Hg7Al (Fm-3m) by r2SCAN+SOC -> volume 23.2 Å³ per atom